We ran r²SCAN+rVV10 with HSE06 band edges on monolayer α-In2Se3 (tetrahedral In down) on AuAl2(111) (remark: this method failed a lab check: a barrier's change between two contacts, against spectra) and found that its n-type SBH is 0.152 eV and its p-type SBH is 1.39 eV.
When Ni(111)/X2 oxyorthosilicate-type Y2SiO5(−111) is calculated with r²SCAN+rVV10, the film–substrate separation is 1.75 Å.
We ran HSE06 with spin-orbit coupling where it matters, at 300 K on TeO3 (P-31c, trigonal) and found that its n-type DOS effective mass md* at the HSE06 level is 0.33 mₑ.
When R-3m PdCoO2(01-12) on F-43m BAs(110) is calculated with r²SCAN+rVV10 with HSE06 band edges (remark: this method failed a lab check: a barrier's change between two metals on one substrate), the n-type SBH is 1.09 eV and the p-type SBH is 0.663 eV.
We ran r²SCAN+rVV10 on fcc Pt(100) grown on cubic ScF3(100) (remark: this method failed a lab check: work of separation) and found that its work of separation (WoS) is 0.434 J m⁻².
When BeZnGa4SnGeP8 (P-42m, tetragonal) is calculated with DFT-r2SCAN, the D_calc is 4.10 g cm⁻³, the signed distance to the hull of all other phases (positive above) is 9 meV atom⁻¹ and the energy of cohesion is 3.59 eV/atom.
When orthorhombic NbB(010) grown on cubic ZrN(100) is calculated with r²SCAN+rVV10, the work of separation (WoS) is 5.61 J m⁻², the shortest interfacial contact distance is 2.21 Å and the contact potential difference V_CPD is 1.85 eV.
We ran r²SCAN+rVV10 on I4/mmm Pt2Si(101) on P63mc InN(10-10) and found that its shortest interfacial contact distance is 1.75 Å and its interface dipole barrier is 0.306 eV.
We ran DFT-r2SCAN on YCuIn (P-62m) and found that its exothermicity of the reaction with Mg(s) is 0.17 eV per Mg atom and its first-step mass gain due to Mg uptake is 6.8 %.
We ran DFT-r2SCAN on cubic perovskite YRh3B (remark: the magnetic order is undecided) and found that its max. atomic moment is 0.19 μB, its magnetization is 0.09 T, its Fermi-level spin polarization magnitude is 3 % and its energy change from FM to the most stable non-FM ordering is 2 meV per magnetic atom.
When the perovskite YCrO3(100)/cubic InP(110) heterointerface is calculated with r²SCAN+rVV10 with HSE06 band edges, the VBM of YCrO3 relative to InP is -0.895 eV and the CBM of YCrO3 relative to InP is 2.16 eV.
We ran HSE06+SOC on In0.25Ga0.75As0.1875Sb0.8125/In0.3125Al0.6875Sb on GaSb(001) and found that its CBM of In0.3125Al0.6875Sb relative to In0.25Ga0.75As0.1875Sb0.8125 is 0.752 eV, its VBM of In0.25Ga0.75As0.1875Sb0.8125 relative to In0.3125Al0.6875Sb is 0.133 eV, its calculated energy gap of In0.25Ga0.75As0.1875Sb0.8125 is 0.335 eV and its calculated energy gap of In0.3125Al0.6875Sb is 1.22 eV.
We ran r²SCAN+rVV10 on F-43m GaAs(110) on F-43m SiGe(110) and found that its work of separation (WoS) is 2.37 J m⁻², its shortest interfacial contact distance is 2.38 Å and its interface dipole barrier is -0.253 eV.
When Ti2PtBe (Pmmn, orthorhombic) is calculated with DFT-r2SCAN, the V/N is 14.3 Å^3/atom.
When cubic InAs(110) grown on orthorhombic LaYO3(001) is calculated with r²SCAN+rVV10, the work of separation (WoS) is 1.32 J m⁻² and the shortest interfacial contact distance is 2.16 Å.
When a Na0.5K0.5SbO3/SrTiO3 heterostructure, coherently strained to (001)-oriented La0.5Y0.5Ga0.25Sc0.75O3 is calculated with a dielectric-dependent hybrid+SOC (remark: this method failed a lab check: barrier for electrons), the CBM of SrTiO3 relative to Na0.5K0.5SbO3 is 2.07 eV.
We ran r²SCAN+rVV10 with HSE06 band edges on hexagonal SrTa4O11(11-20) with a monoclinic HfTe3(10-1) overlayer (remark: this method failed a lab check: a barrier's change between two metals on one substrate) and found that its n-type SBH is 1.65 eV and its p-type SBH is 3.26 eV.
When the RuO2(110)–1L-PdSe2 interface is calculated with r²SCAN+rVV10 with HSE06 band edges (remark: this method failed a lab check: a barrier's change between two contacts, against spectra), the n-type SBH is 1.26 eV and the p-type SBH is 0.981 eV.
We ran r²SCAN+rVV10 on cubic NaCl(110) grown on α-Zn2SiO4(11-20) and found that its work of separation (WoS) is 0.779 J m⁻², its shortest interfacial contact distance is 2.15 Å and its interface dipole barrier is -2.19 eV.
When antifluorite Li2O(111) with a L21 Co2FeAl(100) overlayer is calculated with r²SCAN+rVV10 with HSE06 band edges (remark: this method failed a lab check: a barrier's change between two metals on one substrate), the n-type SBH is 3.25 eV and the p-type SBH is 3.42 eV.
When cubic CuI(110) with a cubic LaPt2(100) overlayer is calculated with r²SCAN+rVV10 with HSE06 band edges (remark: this method failed a lab check: a barrier's change between two metals on one substrate), the n-type SBH is 1.40 eV and the p-type SBH is 1.16 eV.
When YMgPt (P-62m, hexagonal) is calculated with DFT-r2SCAN, the V/N is 21.2 Å^3/atom.
When Ta3V2Cr4 (Imma, orthorhombic) is calculated with DFT-PBEsol, the shear modulus of elasticity is 99 GPa and the modulus of elasticity is 262 GPa.
We ran r²SCAN+rVV10 on Pna21 ZnSiN2(010) on Pnna GeAsSe(001), fit 2 and found that its work of separation (WoS) is 0.662 J m⁻², its shortest interfacial contact distance is 2.55 Å and its interface dipole barrier is 1.01 eV.